At the r²SCAN+rVV10 level, a vacuum-separated Hf0.5Zr0.5O2 (210) slab containing 5 cation planes and constructed from the antipolar orthorhombic structure (space group Pbca) (hkl relative to a 10.0 Å × 5.2 Å × 5.1 Å cell, alternating Hf and Zr cation planes, unpassivated) (remark: not checked against measurements; the k-mesh can miss a band edge) shows an ionisation potential referenced to the higher of the two faces' vacuum levels of 5.56 eV, an ionisation energy on the lower-vacuum-level side of 5.37 eV, a depth of the conduction band minimum below the higher of the two surface vacuum levels of 1.97 eV, an electron affinity of the surface with the lower vacuum level of 1.78 eV and a computed VBM–CBM gap (counting any surface states) of 3.59 eV.